## low-temperature covellite (CuS), r2SCAN structure, axes a < b < c
PBEsol + Boltzmann transport with a constant mean free path results
remark: not checked against measurements
[ρ(B) − ρ(0)]/ρ(0) (orbital, B ⊥ J, mean of three axes, Bλ = 100 T nm): 0.76 %
[ρ(B) − ρ(0)]/ρ(0) (orbital, B ⊥ J, mean of three axes, Bλ = 1000 T nm): 27 %
three-axis-averaged longitudinal orbital magnetoresistance at Bλ = 100 T·nm: 0.52 %
three-axis-averaged longitudinal orbital magnetoresistance at Bλ = 1000 T·nm: 5.8 %

## O vacancy with 2 Al in place of Zr and Hf beside it near the interface of orthorhombic Hf0.5Zr0.5O2(100) on amorphous SiO2, 0.7 Å into the orthorhombic Hf0.5Zr0.5O2 from interface 1
TASK results
remark: one site in one model; shallow levels aren't counted; includes a wider rearrangement of the stack
stable charge q for EF at the VBM of orthorhombic Hf0.5Zr0.5O2: 0.00 e
q_stable at EF = E_CBM of orthorhombic Hf0.5Zr0.5O2: -2 e

## NH2 adsorbed on the Cu(111) surface
rev-vdW-DF2 results
Bader charge on the adsorbate (net): -0.40 e
ΔΦ_ads at an area of 0.9 nm² per adsorbate: -0.42 eV
upper end of the adsorbate's harmonic vibrational spectrum: 3435 cm-1

## •Si≡O_3 centre near the polar-face 4H-SiC/SiO2 interface, 4.6 Å into the amorphous SiO2 from interface 1, the Si face, (0001), of 4H-SiC against SiO2, total charge 0, reaction: Si-Cl + H2O → Si-OH + HCl
HISS + transition-state theory with a kT/h prefactor results
remark: one path at one site in one model; the bonds that change differ from those named; an end point may not be fully relaxed; the path dips below its end; the products have a lower arrangement; not checked against measurements
log10 of the reverse-reaction rate per second with zero-point vibrational energy correction, 125 °C: -5.9
log10 of the reverse-reaction rate per second with zero-point vibrational energy correction, 400 °C: 2.0

## MgAl2O4 spinel (Fd-3m), Cr on Mg's site
r2SCAN results
nearest-neighbour Cr–O distance, charge state +4: 1.65 Å
displacement of Cr from the lattice site in charge state +4: 0.01 Å
nearest-neighbour Cr–O distance, charge state +3: 1.71 Å
displacement of Cr from the lattice site in charge state +3: 0.01 Å
nearest-neighbour Cr–O distance, charge state +1: 1.89 Å
displacement of Cr from the lattice site in charge state +1: 0.04 Å

## protonolysis reaction Ga(C2H5)3(g) + HCOOH(g) → Ga(C2H5)2(HCOO)(g) + C2H6(g)
ωB97M-V//ωB97X-D3(BJ) results
remark: this method missed its lab check on activation energies
enthalpy barrier at 298 K with respect to the free reactants on the singlet potential energy surface: -34.2 kJ/mol

## Cu_Sn defect in a free-standing 1T-SnS2 monolayer
HSE06 results
remark: such sites, shapes and spins missed their lab check
Bader (QTAIM) charge of the Cu atom, q = -2: 0.81 e

## PtSn4 (#68), r2SCAN structure, axes c < a < b
r2SCAN + Boltzmann transport with a constant mean free path results
remark: this method missed its lab check; a component's sign depends on the scattering that is assumed; the bands' parts of the mean Hall coefficient nearly cancel, so unequal scattering could change even its sign
ordinary Hall effect (OHE) coefficient in a weak a-axis magnetic field at 295 K (negative for electrons): -4.46 ×10⁻¹⁰ m³/C
ordinary RH (B ∥ b, B → 0, 295 K): 7.78 ×10⁻¹⁰ m³/C
ordinary Hall coefficient R0 in the low-field limit (T = 295 K, H ∥ c, negative for electrons): 4.17 ×10⁻¹⁰ m³/C
direction-averaged ordinary low-field Hall coefficient RH at 295 K (negative for electrons): 2.50 ×10⁻¹⁰ m³/C

## monoclinic HfO2 (P21/c), Os on Hf's site, net spin 0 μB at charge -2 and 1 μB at charge -3
HISS results
remark: one charge is never the lowest (negative U); this method missed its lab check
(2-/3-) triple acceptor level above the valence band: 5.90 eV
(2-/3-) triple acceptor level below the conduction band: 0.68 eV

## an O vacancy with added 2 F near the interface of monoclinic HfO2(001) on amorphous SiO2, 0.2 Å into the monoclinic HfO2 from interface 1
r2SCAN results
remark: one site in one model; one charge is only metastable; includes a wider rearrangement of the stack; the same calculation in HSE06 missed its lab check
height of the 0/-1 charge-state transition level above the valence band maximum of monoclinic HfO2: 4.60 eV

## baddeleyite (ZrO2), Ru substitutional on Zr, net spin 2 μB at charge 0 and 1 μB at charge -1
DD-r2SCAN results
remark: the host also self-traps holes; such values missed their lab check
classical (Franck-Condon) emission energy for radiative hole capture at charge -1: 2.28 eV
Franck-Condon photoionization energy for hole release from charge 0: 4.03 eV

## amorphous oxide with a metal composition of In:Ga:Zn = 2:2:1, O atom (of a hydroxyl; neighbours Ga at 1.89 Å (which has 4 O), In at 2.17 Å (6 O); H at 0.994 Å; 0.99 Å from the defect) at interstitial H (charge +1; as a hydroxyl; nearest metals Ga at 2.4 Å, In at 2.5 Å, Ga at 2.7 Å, Ga at 2.8 Å and In at 3.2 Å), 1 eV broadening, energy scale calibrated to ZnO's measured peak
r2SCAN with a full core hole results
remark: such values missed their lab check; a learned potential made the glass
O K-edge XANES onset energy at σ = 0.25 Mb: 533.41 eV
O K-edge absorption centroid position in the 528–548 eV window: 539.63 eV
energy position E_max of the only O K-edge XAS maximum: 539.3 eV

## gas-phase reaction RuOF3 → RuOF2 + F
a collision-limit estimate on ωB97M(2)//PBE0-D3(BJ) with Lindemann falloff results
remark: not checked against measurements; a ground state's spin is unsure
log10(k_max / s⁻¹) at 300 °C in 100 Pa N2, with k_max an upper bound on the rate constant: -10.9

## amorphous SiO2 with 4.1 OH per nm², pyridine adsorbed, 1.45 nm² cell
HSE06-D3(BJ)//r2SCAN+rVV10 results
remark: not checked against measurements; one patch of a glass that a learned potential made; the slab has a lower form
adsorption energy for molecular (undissociated) adsorption, negative if favourable: -1.28 eV

## gas-phase dissociative ionization e⁻ + SnMe(OH)3 → Sn(OH)3 + CH3⁺ + 2 e⁻
B2GP-PLYP-D3(BJ)//ωB97X-D3(BJ) results
remark: not checked against measurements
thermochemical threshold Eth(0 K): 12.66 eV

## conversion of adsorbed CHNC(CH3)NC and adsorbed oxygen into adsorbed CNC(CH3)NC and adsorbed OH on Ru(0001)
harmonic transition-state theory on RPBE//rev-vdW-DF2 results
log10 of the forward rate coefficient in s⁻¹ per surface site at 200 °C, for unit coverages of the reactants: -4.9
log10 of the forward rate coefficient in s⁻¹ per surface site at 300 °C, for unit coverages of the reactants: -1.7
log10 of the forward rate coefficient in s⁻¹ per surface site at 400 °C, for unit coverages of the reactants: 0.5
lg(k_rev/s⁻¹) at 300 °C, site-normalised, unit coverages: -0.5

## MoO2(CH3)I adsorbed on the Mo(111) surface
RPBE//rev-vdW-DF2 results
remark: the same calculation in rev-vdW-DF2 missed its lab check
ΔEf (vs. Mo(s), CH4(g), HI(g), H2O(g), H2(g)): -3.25 eV

## wurtzite GaN (P63mc), Ir on Ga's site
HSE06 results
remark: spin-orbit coupling matters here, and is left out; less sure for a partly filled d or f shell; the host's gap may be too narrow
(2+/+) double donor level above the valence band: 1.36 eV
(2+/+) double donor level below the conduction band: 1.85 eV
(+/0) donor level above the valence band: 1.92 eV
donor ionization energy (+/0): 1.29 eV
acceptor ionization energy (0/-): 2.56 eV
(0/-) acceptor level below the conduction band: 0.65 eV

## the reaction HCOOH* → HCO* + OH* on W(110)
rev-vdW-DF2 results
r(C···O) of the scissile bond in the transition structure: 1.87 Å
TS imaginary mode frequency with a frozen slab (absolute value): 411 cm-1
net adsorbate charge at the transition state from Bader analysis: -1.17 e
zero-point energy contribution to the forward activation barrier: -0.07 eV

## polar orthorhombic (Pca21) HfO2 with Sc on 6.25% of the cation sites and compensating vacancies on 1.56% of the O sites, (111) film at 0% biaxial strain, one quasi-random Hf30Sc2O63 cell
LDA results
remark: not checked against measurements
one third of the trace of the static dielectric tensor at fixed strain: 21.0
clamped out-of-plane dielectric constant of the film (static): 20.8
mean high-frequency relative permittivity: 5.12
static relative permittivity εr along the long axis a at constant strain: 18.8
static relative permittivity εr along the b axis at constant strain: 22.7
polar-axis (c) static dielectric constant, strain-clamped: 21.5

## reaction Al(CH3)3* → Al(CH3)2* + CH3* on Al/Ni-terminated NiAl(110) precovered with 1.8 (Cp) per nm², 1.64 nm² cell
RPBE//rev-vdW-DF2 results
remark: the clean surface's cell may differ in width
ΔEa,app (covered − clean), with gas-phase reference states: 0.23 eV

## hydroxyl-covered (0001) face of alpha-Al2O3 with 15.3 bridged OH groups/nm², band of the bend of OH bonded to two Al (the lower in wavenumber of 2 such; 2 modes per cell) at the reacting site before the step O-H* + Hf(OMe)4 → O-Hf(OMe)3* + MeOH, 1.4 nm² cell
rev-vdW-DF2 results
remark: not checked against measurements; less sure, as it couples to atoms that were held
infrared band strength per cell for out-of-plane polarisation: 3.4 km/mol

## neutral B atom interacting with a neutral F atom in vacuum, lowest electronic state found, classical scattering by the repulsive part of the potential, by centre-of-mass energy
scalar-relativistic ωB97M-V results
remark: not checked against measurements
momentum transfer cross-section σmt at a collision energy of 100 eV: 1.14 Å²
momentum transfer cross-section σmt at a collision energy of 300 eV: 0.619 Å²
momentum transfer cross-section σmt at a collision energy of 1000 eV: 0.219 Å²
momentum transfer cross-section σmt at a collision energy of 3000 eV: 0.0709 Å²

## neutral Se atom interacting with a neutral Pt atom in vacuum, lowest electronic state found, head-on collision, by centre-of-mass energy
scalar-relativistic MP2 results
remark: not checked against measurements; lacks spin-orbit coupling, which matters here
distance of closest approach at 1 eV: 1.721 Å
distance of closest approach at 3 eV: 1.672 Å
distance of closest approach at 10 eV: 1.556 Å
distance of closest approach at 30 eV: 1.386 Å
distance of closest approach at 100 eV: 1.154 Å

## gas-phase SiH2Cl2 activation by Ir(CH2CHCH2)(CO)2 through oxidative addition to yield IrH(CH2CHCH2)(SiHCl2)(CO)2
ωB97M-V//ωB97X-D3(BJ) results
remark: this method missed its lab check on activation energies
enthalpy barrier at 298 K with respect to the free reactants on the singlet potential energy surface: -4.3 kJ/mol

## gas-phase reaction CH3CH2OH → CH2OH + CH3
optB88-vdW//PBE0-D3(BJ) results
remark: not checked against measurements
enthalpy of reaction at 298 K: 345.8 kJ/mol

## Cu in place of one Si atom in the top plane of the Si-terminated IrSi(011) surface, axes b < a < c
rev-vdW-DF2 results
remark: this method missed its lab check on pure metals
substitution energy E_sub (Cu on the Si site, elemental solid reference states): 1.86 eV
solute segregation energy (zero at the corresponding site 4.5 Å deep, negative where this site is more stable): -0.67 eV

## the second intermediate in the aqueous cleavage of the Si-N bond of Si(NHSiH3)(OH)2-NHSiH3 (a cluster model of silicon nitride) by OH⁻, 3 further explicit waters, etchant at 1 mol/L, associative path; at this point: adduct
ωB97M-V/SMD//B3LYP-D4 results
Si-N Wiberg bond order (bond to the leaving group): 0.31
intrinsic atomic orbital partial charge on the central silicon atom: 1.80 e
intrinsic atomic orbital (IAO) charge of the departing nitrogen: -0.95 e

## decomposition of *COH to *OH and *C over CsCl-type RuSi(110) with mixed Ru/Si termination
rev-vdW-DF2 results
remark: the surface itself rearranges
r(C···O) of the scissile bond in the transition structure: 1.67 Å
TS imaginary mode frequency with a frozen slab (absolute value): 255 cm-1
net adsorbate charge at the transition state from Bader analysis: -1.29 e
zero-point energy contribution to the forward activation barrier: -0.05 eV

## (Li, Ga)-codoped w-ZnO with Li on 4.17% and Ga on 4.17% of cation sites, stress-free, one quasi-random Zn44Li2Ga2O48 cell, uniform polarization reversal through the layered hexagonal structure
PBEsol results
remark: the same calculation in r2SCAN+rVV10 missed its lab check; real films switch at far lower fields
forward-switching intrinsic Ec, from the steepest gradient of the energy–polarization path: 18.6 MV/cm
intrinsic Ec from the steepest slope of the path (backward): 17.7 MV/cm

## HexSH adsorbed on bare α-MoO3(010), coverage 0.77 per nm², intact
r2SCAN+rVV10 results
remark: the gap nearly closes, so it's sensitive to the cell and method
Bader charge on the adsorbate (net, positive for electron loss): 0.13 e
vacuum energy level shift on adsorption: -0.43 eV

## a-InGaZnO4 at a low density of 4.75 g/cm³, Zn atom (bonded to 4 O; 3.92 Å from the defect) at an O vacancy (charge +2; the missing O was bonded to 1 In and 3 Zn; nearest metals In at 2.0 Å, Zn at 2.0 Å, Zn at 2.3 Å, Zn at 3.1 Å and Zn at 3.2 Å)
HSE06 on r2SCAN geometries results
remark: such values missed their lab check; a learned potential made the glass
⁶⁷Zn quadrupole coupling constant (C_Q): 39.5 MHz